{"formula": "amorphous gallium zinc oxide with an atomic Ga:Zn ratio of 2:1", "case": "O atom (bonded to 2 Ga and 1 Zn; 2.90 Å from the defect) at interstitial H (charge +1; as a hydroxyl; nearest metals Ga at 2.4 Å, Ga at 2.5 Å, Zn at 2.5 Å, Ga at 2.6 Å and Ga at 3.4 Å)", "xc": "LAK on r2SCAN geometries", "remark": "such values missed their lab check; a learned potential made the glass; includes a lasting rearrangement of the glass", "NQCC C_Q for ¹⁷O [MHz]": 6.04}
{"formula": "initially bare monoclinic HfO2(-111), then modified (added HBr: 0.8 per nm²)", "case": "recoil ejection of OH from the surface, kick along the outward normal to the group OH as a whole, which has 2 O-Hf bonds to the surface and whose O lies 1.11 Å below the highest atom, 1.31 nm² cell at 0 K, one trajectory after a recoil of 7.527 eV", "xc": "r2SCAN molecular dynamics", "outward normal displacement Δz of OH at 69.89 fs [Å]": 3.53}
{"formula": "diffusion of the N self-interstitial along the Σ13 (510)[001] symmetric tilt grain boundary in rock-salt TiN", "xc": "DFT-PBEsol", "remark": "not checked against measurements", "migration energy barrier in the [001] direction [eV]": 0.96}
{"formula": "SiO2/Si(111) interface", "case": "O atom (bonded to 2 Si at 1.62 to 1.67 Å with an angle of 137°; 3.2 Å from the defect's centre; 0.8 Å into the amorphous SiO2 from the interface) at interstitial H (charge -1; 2.4 Å into the amorphous SiO2 from the interface) in a stack", "xc": "PBEsol ΔSCF on HSE06 geometries", "remark": "atoms' shifts narrowly missed their lab check; one small model of the interface; a bond of the stack has broken", "O 1s core-level shift with respect to the mean binding energy in the interior of a-SiO2 without the defect [eV]": -1.42, "ΔE_init(O 1s) relative to the mean binding energy inside defect-free a-SiO2 [eV]": -0.26, "final-state term in ΔEB(O 1s), taking the interior mean of the defect-free amorphous SiO2 as zero [eV]": -1.16}
{"formula": "reaction AlH3(N(CH3)3)* → AlH3* + N(CH3)3* on Al-terminated Al3Ta(110) precovered with 7.2 Br per nm²", "case": "1.4 nm² surface supercell", "xc": "harmonic transition-state theory on optB88-vdW//rev-vdW-DF2", "remark": "the same calculation in rev-vdW-DF2 missed its lab check on clean surfaces' barriers; the surface itself rearranges; the layer has a lower arrangement that the search missed; may include a further rebuilding of the surface; the saddle is mainly another motion than the bond's breaking; may be too fast, as any rise to the separated fragments isn't counted", "log10(k1/s⁻¹), forward step, T = 200 °C": 4.3, "log10(k1/s⁻¹), forward step, T = 300 °C": 5.8, "log10(k1/s⁻¹), forward step, T = 400 °C": 6.8}
{"formula": "reaction Ru(C2H5)Cp(CO)2* + O* → Ru(C2H5)Cp(CO)* + CO2* on Ru(10-11)", "xc": "rev-vdW-DF2", "remark": "this method missed its lab check; the saddle is only one stage's, and another may be higher; the barrier may be far too high, as the path may not begin at the reactant's lowest pose; DFT didn't follow the whole path", "barrier height from the separately adsorbed reactants [eV]": 1.68}
{"formula": "amorphous In-Ga-Zn oxide (In:Ga:Zn = 5:1:6)", "case": "In atom (neighbours O at 2.08, 2.11, 2.14, 2.17 and 2.20 Å; nearest metal Zn at 3.06 Å; 4.86 Å from the defect) at an O vacancy with one H 2.7 Å away (charge 0; as H on metal; the missing O was bonded to 2 In and 2 Zn; the metals nearest to the vacant site are In at 2.0 Å, Zn at 2.0 Å, In at 2.2 Å, Zn at 2.7 Å and Ga at 3.6 Å)", "xc": "DFT-r2SCAN", "remark": "not checked against measurements; a learned potential made the glass; this method's Ga and In couplings were 30 to 70% too small in two measured radicals; the isotropic part lacks core polarization; this form is never the stable one in HSE06", "A_iso(¹¹⁵In) [MHz]": 33.4, "¹¹⁵In A-tensor principal value (smallest by absolute value) [MHz]": 32.2, "principal hyperfine parameter Aii of ¹¹⁵In (second largest in magnitude) [MHz]": 32.2, "¹¹⁵In hyperfine interaction along the principal axis of strongest coupling [MHz]": 35.8}
{"formula": "Hf(NMe2)4 adsorbed on GaN(10-10), with one F on each top Ga and one H on each top N", "case": "coverage 1.01 per nm², reacted: HfC8H25N4 (with H from the surface, on F)", "xc": "RPBE-D3//r2SCAN+rVV10", "remark": "not checked against measurements; other products may be lower", "reactive adsorption energy from the gas (negative if exothermic) [eV]": -1.98}
{"formula": "aqueous Si-C bond scission in Si(OH)F2-CH3 (low-k OSG cluster model) by 2 HF", "case": "with 3 extra water molecules treated explicitly, 1 mol L⁻¹ preassembled etchant, via an associative pathway", "xc": "ωB97M-V/C-PCM//B3LYP-D4", "remark": "this method missed its lab check; a structure keeps a stray imaginary mode", "Gibbs energy of the first transition state relative to the separated reactants (2 Si-F bonds form and 3 H transfers, 25 °C) [kJ/mol]": 158.0}
{"formula": "an extra Ag atom in amorphous Al3O3N", "case": "charge -1, Fermi level at mid-gap, mean over cells' lowest sites", "xc": "DFT-r2SCAN", "remark": "not checked against measurements; a learned potential made the glass", "heat of solution relative to bulk Ag [eV]": 3.58, "formation energy with μ_Ag set to the energy of an isolated Ag atom [eV]": 0.71}
{"formula": "a Ga vacancy near the interface of amorphous Al2O3 on amorphous InGaZnO4", "case": "2.2 Å into the amorphous InGaZnO4 from interface 1", "xc": "TASK", "remark": "one site in one model; a metastable level in HSE06; the glass itself may hold the carrier; includes a wider rearrangement of the stack; the same calculation in HSE06 missed its lab check", "(+3/+2) charge transition level above the a-InGaZnO4 VBM [eV]": 0.18}
{"formula": "first intermediate in the cleavage of the Ge–O bond of the GeO2 cluster model Ge(OGeH3)2(OH)-OGeH3 by HF2⁻ in water", "case": "3 further explicit waters, etchant at 1 mol/L, associative path; at this point: adduct", "xc": "ωB97M-V/SMD//B3LYP-D4", "Ge–O(leaving group) Wiberg bond index": 0.53, "partial charge on the central Ge from IAO population analysis [e]": 1.72, "IAO atomic charge on the departing O atom [e]": -0.86, "new-bond Ge–F Wiberg index": 0.43}
{"formula": "a 3-atom Re cluster on bare NiSi(010), in the setting Pnma, whose b is the shortest axis", "case": "lowest form found, including any reaction with the surface", "xc": "RPBE", "remark": "the same calculation in r2SCAN+rVV10 missed its lab check; may include a change of the surface itself; it reacts with the surface, and a lower structure may well be missing; the thin slab distorts; the surface is metastable, as it has a lower form", "−E_form per atom of the adsorbed cluster, relative to isolated adatoms (positive = stable) [eV]": 0.34, "E_form per atom (vs. bulk metal) [eV]": 0.54, "mean adsorption energy per atom relative to free atoms (positive = exothermic) [eV]": 6.50}
{"formula": "In on Ta's site in amorphous Ta4N", "case": "mean over sites", "xc": "RPBE on r2SCAN geometries", "remark": "not checked against measurements; a learned potential made the glass", "substitutional defect formation energy (bulk In and bulk Ta reservoirs) [eV]": 1.69}
{"formula": "HfZrO4", "sg": "Pc", "case": "Al on Hf's site, net spin 1 μB at charge 0 and 0 μB at charge -1", "xc": "DFT-r2SCAN", "remark": "the same atoms are lower as another defect; the host also self-traps holes; such energies were too low in their lab check", "vertical photoionisation energy for hole release from charge state 0 [eV]": 1.69}
{"formula": "Cl-terminated α-cristobalite SiO2(101) (4.9 Cl/nm²)", "case": "C atom (in CH3; bonded to 3 H, and to Si of the surface) of reacted GaMe3 (split into C2H6ClGa (with Cl from the slab, with no bond to the surface) and CH3 (on Si)), at a coverage of 0.61/nm²", "xc": "r2SCAN ΔSCF on r2SCAN+rVV10 geometries", "remark": "its lab check passed, but had no case like this; other products may be lower", "C 1s binding energy (referenced to the vacuum level of the adsorbate-free surface, calibrated to one measured line) [eV]": 289.63}
{"formula": "otherwise hydrogen-covered germanium (001)-(2×1) surface", "case": "reaction PCl3(g) → PCl2* + Cl* (dissociative adsorption) at the two atoms of one dimer (bare Ge and bare Ge), surface cell area 2.56 nm²", "xc": "RPBE//r2SCAN+rVV10", "remark": "r2SCAN+rVV10 missed its lab check on barriers; a higher saddle may lie on the way", "activation energy from the adsorbed state [eV]": 0.38, "apparent barrier referenced to separated reactants [eV]": 0.45, "reverse activation barrier Ea(rev) [eV]": 1.62, "overall energy barrier (largest rise from any state to a later one) [eV]": 0.45}
{"formula": "aqueous oxidation of the Si-Si bond of SiH3-SiH3 (a cluster model of silicon) by H2O2 with HCl", "case": "extra explicit H2O: 3, etchant: 1 M and preassociated, oxidation: multistep", "xc": "ωB97M-V/SMD//B3LYP-D4", "remark": "this method missed its lab check; the vibrations don't confirm a saddle", "electronic energy of the first saddle point (Si–O bond formation) measured from the separated reactants [kJ mol⁻¹]": 93.2}
{"formula": "uncovered (0001) face of cobalt", "case": "F atom (bonded to 3 Co of the surface) of the adsorbed product of the step WF6 → WF5* + F*, at a coverage of 1.19/nm²", "xc": "r2SCAN on r2SCAN+rVV10 geometries", "remark": "the product may have lower forms", "Bader charge on F in the ground state [e]": -0.69, "final-state partial charge on F from Bader analysis, including the charge of the core hole [e]": -0.05, "increase in the adsorbate's Bader electron population with the core hole (an overestimate of the charge transfer)": 0.43}
{"formula": "amorphous 1:1:2 indium-gallium-zinc oxide", "case": "Ga atom (bonded to 4 O; 3.59 Å from the defect) (the lower in shift of 2 such) at an O vacancy holding two H (charge 0; as two H on metals; the missing O was bonded to 1 In, 1 Ga and 2 Zn; nearest metals In at 2.1 Å, Zn at 2.1 Å, Zn at 2.1 Å, Ga at 2.5 Å and Zn at 3.4 Å)", "xc": "DFT-r2SCAN", "remark": "not checked against measurements; a learned potential made the glass; with the core hole its sign may differ", "initial-state ΔBE(Ga 1s) vs. the Ga mean in the defect-free film [eV]": 0.12, "initial-state chemical shift of the Ga 1s XPS binding energy from the same atom's defect-free value [eV]": 0.08}
{"formula": "In2O3 (amorphous)", "case": "In atom (neighbours O at 2.11, 2.12, 2.12 and 2.13 Å; H at 2.05 Å; nearest metal In at 3.27 Å; 2.05 Å from the defect) at interstitial H (charge -1; as H on metal; nearest metals In at 2.0 Å, In at 2.1 Å, In at 2.4 Å, In at 2.8 Å and In at 3.3 Å)", "xc": "DFT-r2SCAN", "remark": "such values missed their lab check, which had only other elements; a learned potential made the glass; usually not the lowest form at this charge", "quadrupole coupling constant C_Q of ¹¹⁵In [MHz]": 292, "EFG tensor asymmetry": 0.28}
{"formula": "amorphous 2:3:1 indium-gallium-zinc oxide", "case": "O atom (neighbours Ga at 1.92 Å (which has 4 O), Ga at 1.97 Å (5 O), Ga at 1.98 Å (4 O), In at 2.43 Å (6 O)), defect-free, melt-quenched sample 6, broadened by 1 eV, energy scale aligned to the experimental peak of ZnO", "xc": "r2SCAN with a full core hole", "remark": "such values missed their lab check; a learned potential made the glass", "O K-edge absorption threshold (taken at a cross-section of 0.25 Mb) [eV]": 532.99, "intensity-weighted mean energy of the O K-edge absorption (528–548 eV) [eV]": 538.63, "energy position of peak 1 of 2 in the O K-edge X-ray absorption near-edge structure [eV]": 535.0, "E_peak (O K-edge XAS, 2nd of 2 peaks) [eV]": 538.9}
{"formula": "reaction Mo(CH2CHCH2)Cp(CO)2* → MoCp(CO)2* + CH2CHCH2* on Mo(110) precovered with 4.6 O per nm²", "case": "1.75 nm² surface supercell", "xc": "r2SCAN+rVV10//rev-vdW-DF2", "remark": "the same calculation in rev-vdW-DF2 missed its lab check on clean surfaces' barriers; the clean surface's value is doubtful", "ETS(covered) − ETS(clean), both relative to the gas phase [eV]": 0.71}
{"formula": "hydroxylated (0001) surface of α-Al2O3 with a bridging OH density of 15.3 nm⁻²", "case": "reaction W(CO)6 → W(CO)5* + CO (neutral ligand's displacement), surface cell area 1.37 nm²", "xc": "r2SCAN+rVV10", "net charge of the reacting O atom from Bader analysis of the transition state [e]": -1.44, "net charge of the reacting W atom from Bader analysis of the transition state [e]": 1.57, "net charge of the reacting C atom from Bader analysis of the transition state [e]": 1.17}
{"formula": "diamond cubic Si", "sg": "Fd-3m, cubic", "case": "vacancy-Te pair (V_{Si}–Te_{Si}), most favourable atomic arrangement for each defect charge", "xc": "DFT-HSE06", "remark": "the spin is unsure", "thermodynamic transition level ε(0/-1) relative to the valence band maximum at a hydrostatic volumetric strain of -1.5% [eV]": 0.899, "thermodynamic transition level ε(0/-1) relative to the valence band maximum at a hydrostatic volumetric strain of +1.5% [eV]": 0.986, "ε(0/-1) − E_VBM at -2% (001) biaxial strain, lowest-energy orientation [eV]": 0.698, "ε(0/-1) − E_VBM at +2% (001) biaxial strain, lowest-energy orientation [eV]": 0.787, "(0/-1) charge transition level above the VBM at -1% strain under uniaxial stress along [110], most favorable defect orientation [eV]": 0.802, "(0/-1) charge transition level above the VBM at +1% strain under uniaxial stress along [110], most favorable defect orientation [eV]": 0.906}
{"formula": "amorphous gallium zinc oxide with an atomic Ga:Zn ratio of 1:5", "case": "O atom (bonded to 1 Ga and 3 Zn; 3.84 Å from the defect) at an O vacancy holding two H (charge +2; as one H on metal and a hydroxyl; the missing O was bonded to 4 Zn; nearest metals Zn at 1.9 Å, Zn at 2.0 Å, Zn at 2.4 Å, Zn at 2.7 Å and Zn at 3.5 Å)", "xc": "HSE06 on r2SCAN geometries", "remark": "such values missed their lab check; a learned potential made the glass", "NQCC C_Q for ¹⁷O [MHz]": 2.57}
{"formula": "gas-phase protolysis WH2Cp2 + PH3 → WH(PH2)Cp2 + H2", "xc": "ωB97X-D3(BJ)", "ΔSr(T = 298 K, P = 1 bar) [J/(mol K)]": -26.8, "ZPE contribution to the enthalpy of reaction [kJ mol⁻¹]": -7.4}
{"formula": "Y2O3", "sg": "Ia-3", "case": "bixbyite-type structure, in tension along [110], other stresses relaxed", "xc": "DFT-r2SCAN", "initial modulus of elasticity [GPa]": 178}
{"formula": "hydroxylated anatase TiO2(001) surface (4.7 terminal OH/nm²)", "case": "adsorbed product of the step O-TiF3* + H2O → O-TiF2(OH)* + HF (earlier: TiF4 binds at O-H and loses F as HF), at a coverage of 0.78/nm²", "xc": "r2SCAN on r2SCAN+rVV10 geometries", "remark": "the real surface's full reconstruction is left out; the product may have lower forms", "E_vac(with adsorbate) − E_vac(without adsorbate) [eV]": 0.32}
{"formula": "gas-phase protolysis Ir(MeCp)(chd) + HBr → Ir(chd)Br + MeCpH", "case": "MeCpH: 1-methylcyclopentadiene, chd: 1,3-cyclohexadiene", "xc": "ωB97X-D3(BJ)", "molar activation entropy from infinitely separated reactants along the singlet reaction path at 1 bar and 298 K [J/(mol K)]": -149.7, "zero-point energy of the singlet transition state relative to the separated reactants [kJ mol⁻¹]": 9.0}
{"formula": "Ga2O3 (amorphous)", "case": "O atom (neighbours Ga at 1.85 Å (which has 4 O), Ga at 1.89 Å (4 O), Ga at 2.07 Å (5 O); 2.68 Å from the defect) at interstitial H (charge -1; as H on metal; nearest metals Ga at 1.6 Å, Ga at 2.3 Å, Ga at 3.0 Å, Ga at 3.1 Å and Ga at 3.2 Å)", "xc": "DFT-r2SCAN", "remark": "not checked against measurements; a learned potential made the glass; usually not the lowest form at this charge; without the cell's charged background, about 0.2 eV higher per unit of positive charge; with the core hole its sign may differ", "initial-state ΔBE(O 1s) vs. the O mean in the defect-free film [eV]": -0.16, "initial-state chemical shift of the O 1s XPS binding energy from the same atom's defect-free value [eV]": 0.94}
{"formula": "Al7BN8", "sg": "Cm, monoclinic", "case": "Pd dopant on an Al site (Pd_{Al}), atomically ordered alloy, substitution at the 4b Wyckoff site, 4 neighbouring N atoms, average site–N distance 1.90 Å", "xc": "r2SCAN with HSE06 band edges", "zero-phonon transition energy for electron capture by the q = 0 defect [eV]": 2.57, "relaxation energy E_rel (electron capture, initial charge 0) [eV]": 0.66, "average phonon energy for electron capture in charge state 0 [meV]": 82, "lower bound on the Huang–Rhys factor S for electron capture in charge state 0": 8.0, "classical nonradiative multiphonon (NMP) barrier for electron capture in charge state 0 [eV]": 1.39, "photoluminescence linewidth at 300 K for recombination of a conduction-band electron with the defect in charge state 0 [eV]": 0.57}